- orthorhombic AgKTe in Pnma, orthorhombic: DFT-HSE06 theoretical Eg (direct) 1.44 eV, theoretical energy gap including spin-orbit interaction 1.25 eV